According to ωB97M-V//r2SCAN+rVV10, the reaction Hf(NMe2)4 → HfC8H24N4(H)* (in which the surface's O-H bond parts, with what it took from the surface in brackets; Hf(NMe2)4 = tetrakis(dimethylamido)hafnium) at a full inhibitor layer of HCOOH (bound by HCOOH + OH* → CHO2* + H2O; 6.7 per nm²), less one molecule per cell, on a-HfO2 with an OH site density of 6.7 sites/nm² (1.19 nm² of surface per supercell) (remark: not checked against measurements; an unconfirmed saddle; one patch of a glass that a learned potential made) has a transition-state energy relative to the separated reactants of -0.29 eV and an ETS − EIS, with the adsorbed state as initial state (IS) of 1.08 eV.
At the HSE06-D3(BJ)//r2SCAN+rVV10 level, the reaction Si-H* + Hf(MeCp)2Me(OMe) → Si-Hf(MeCp)2(OMe)* + CH4 (Hf(MeCp)2Me(OMe) = methoxo(methyl)bis(methylcyclopentadienyl)hafnium) on 2×1 reconstruction of Si(100) with one NH2 and one H coadsorbed on each dimer and NH2 at the same end of every dimer in a row (1.18 nm² of surface per supercell) (remark: not checked against measurements; the gaseous product is hardly bound there) shows a reaction energy with the products still adsorbed, referenced to the separated reactants of -0.48 eV.
At the optB88-vdW//r2SCAN+rVV10 level, the reaction [C2H5S2]* + Ru(tmm)(CO)3 → [C2H5S2]Ru(tmm)(CO)2* + CO (Ru(tmm)(CO)3 = tricarbonyl(trimethylenemethane)ruthenium) at a full inhibitor layer of 1,2-ethanedithiol (bound by ethanedithiol → C2H5S2* + ½ H2; 3.2 per nm²) on bare ruthenium(0001) (1.57 nm² of surface per supercell) (remark: not checked against measurements; the top may be a constrained point on the way into the layer) shows a transition-state energy relative to the separated reactants of 0.50 eV.
At the RPBE//r2SCAN+rVV10 level, the reaction TiI4 → TiI3* + I* on bare copper(111) (0.88 nm² of surface per supercell) (remark: r2SCAN+rVV10 missed its lab check on barriers) shows an ETS − EIS, with the adsorbed state as initial state (IS) of 0.13 eV and a transition-state energy relative to the separated reactants of 0.02 eV.